When tetragonal NaBaAs [P4/nmm] is calculated with GGA-PBEsol, the elastic constant C13 is 22.04 GPa, the elastic constant C33 is 46.45 GPa, the elastic constant C44 is 17.15 GPa, the Poisson's ratio (Hill average) is 0.253, the longitudinal speed of sound in a polycrystal is 3.622 km/s and the transverse speed of sound in a polycrystal is 2.083 km/s.
We ran r2SCAN meta-GGA on tetragonal VRu₂Si [P4/mmm] and found that its elastic constant C13 is 211.4 GPa, its elastic constant C33 is 406.8 GPa, its elastic constant C44 is 137.5 GPa, its Poisson's ratio (Hill average) is 0.299, its longitudinal speed of sound in a polycrystal is 7.051 km/s and its transverse speed of sound in a polycrystal is 3.777 km/s.
We ran HISS on tetragonal V₂In [I4/mmm] and found that its elastic constant C13 is 97.17 GPa, its elastic constant C33 is 225.2 GPa, its elastic constant C44 is 120.1 GPa, its Poisson's ratio (Hill average) is 0.233, its longitudinal speed of sound in a polycrystal is 6.166 km/s and its transverse speed of sound in a polycrystal is 3.638 km/s.
We ran GGA-PBEsol on tetragonal SrHfPd₂ [P4/mmm] and found that its elastic constant C13 is 51.71 GPa, its elastic constant C33 is 135.5 GPa, its elastic constant C44 is 26.57 GPa, its Drude plasma energy (mean over directions) is 4.432 eV, its Drude plasma energy (in the basal plane) is 4.734 eV and its Drude plasma energy (along c) is 3.755 eV.
When tetragonal La₂AsTe [P4/mmm] is calculated with GGA-PBEsol, the elastic constant C13 is 16.03 GPa, the elastic constant C33 is 173.7 GPa, the elastic constant C44 is 19.87 GPa, the Drude plasma energy (mean over directions) is 3.957 eV, the Drude plasma energy (in the basal plane) is 3.972 eV and the Drude plasma energy (along c) is 3.928 eV.
When WRh2Cu [I4/mmm] is calculated with GGA-PBEsol, the elastic constant C13 is 242.8 GPa, the elastic constant C33 is 414.0 GPa, the elastic constant C44 is 149.5 GPa, the Poisson's ratio (Hill average) is 0.320, the longitudinal speed of sound in a polycrystal is 5.634 km/s and the transverse speed of sound in a polycrystal is 2.902 km/s.
When tetragonal In₂SeBr₄ [I4/mmm] is calculated with DFT-LDA, the elastic constant C13 is 14.21 GPa, the elastic constant C33 is 26.81 GPa, the elastic constant C44 is 8.73 GPa, the Poisson's ratio (Hill average) is 0.302, the longitudinal speed of sound in a polycrystal is 2.580 km/s and the transverse speed of sound in a polycrystal is 1.373 km/s.
We ran GGA-PBEsol on tetragonal ordered Cs₁.₅Rb₀.₅S [P-4m2] and found that its elastic constant C13 is 9.89 GPa, its elastic constant C33 is 28.39 GPa, its elastic constant C44 is 5.14 GPa, its Poisson's ratio (Hill average) is 0.321, its longitudinal speed of sound in a polycrystal is 2.608 km/s and its transverse speed of sound in a polycrystal is 1.340 km/s.
We ran GGA-PBEsol on rhombohedral NaIn₂BiI₆ [R3] and found that its elastic constant C13 is 11.66 GPa, its elastic constant C33 is 13.00 GPa, its elastic constant C44 is 4.17 GPa, its Poisson's ratio (Hill average) is 0.414, its longitudinal speed of sound in a polycrystal is 1.874 km/s and its transverse speed of sound in a polycrystal is 0.719 km/s.
When CsRhF6 [R-3] is calculated with GGA-PBEsol, the elastic constant C13 is 3.84 GPa, the elastic constant C33 is 27.83 GPa, the elastic constant C44 is 2.83 GPa, the largest spin moment on one atom is 1.032 μB, the Poisson's ratio (Hill average) is 0.270 and the longitudinal speed of sound in a polycrystal is 2.021 km/s.
We ran GGA-PBEsol on tetragonal ZnYPd₂ [P4/mmm] and found that its elastic constant C13 is 113.7 GPa, its elastic constant C33 is 156.0 GPa, its elastic constant C44 is 41.22 GPa, its Drude plasma energy (mean over directions) is 5.229 eV, its Drude plasma energy (in the basal plane) is 5.318 eV and its Drude plasma energy (along c) is 5.045 eV.
When tetragonal Al₃As₂Sb [I-4m2] is calculated with GGA-PBEsol, the elastic constant C13 is 49.14 GPa, the elastic constant C33 is 95.33 GPa, the elastic constant C44 is 44.62 GPa, the Poisson's ratio (Hill average) is 0.272, the Vickers hardness (empirical estimate) is 5.272 GPa and the longitudinal speed of sound in a polycrystal is 5.339 km/s.